Calculated properties

InGaZnO4 quenched into the amorphous state at 3 K ps⁻¹, O atom (bonded to 3 In; 3.87 Å from the defect) at interstitial H (charge -1; as H on metal; nearest metals Ga at 1.6 Å, Zn at 1.8 Å, Zn at 2.5 Å, Ga at 2.6 Å and Zn at 2.7 Å) | LAK on r2SCAN geometries (remark: such values missed their lab check; a learned potential made the glass; usually not the lowest form at this charge) | ¹⁷O quadrupole coupling constant (C_Q) 3.40 MHz